First-principles data

| Compound | System | Functional | Result |
|---|---|---|---|
| gaseous AuMe(N2) | name: (dinitrogen)(methyl)gold | ωB97X-D3(BJ) | distance between Au and C 2.023 Å; gold–nitrogen distance (centre to ligand) 2.093 Å; angle between the Au–C and Au–N bonds 180 degrees |
| gaseous AuMe2⁻ | singlet, anion of: dimethylgold | ωB97X-D3(BJ) | gold–carbon distance (centre to ligand) 2.103 Å; θ(C–Au–C) 180 degrees |
| gaseous AuMe(PF3) | name: methyl(trifluorophosphine)gold | ωB97X-D3(BJ) | distance between Au and C 2.061 Å; distance between Au and P 2.226 Å; angle between the Au–C and Au–P bonds 180 degrees |
| gaseous AuMe(NH3) | - | PBE0-D3(BJ) | Au-L bond length (L bound through C) 2.012 Å; Au-L bond length (L bound through N) 2.151 Å; IAO partial charge of the central Au atom 0.22 e; QTAIM atomic charge q(Au) at the central atom 0.04 e |